Calculated properties

- otherwise clean GaAs(111)A-2×2, reaction C2H5* → C2H5(g) (desorption of a radical) at a surface Ga atom, a neighbouring As bears nothing, 1.66 nm² cell: r2SCAN+rVV10 (remark: not checked against measurements) E_des 1.35 eV
- otherwise clean GaP(110), reaction H* → H(g) (desorption of a radical) at a surface Ga atom, a neighbouring P bears nothing, 1.25 nm² cell: r2SCAN+rVV10 (remark: not checked against measurements) E_des 1.57 eV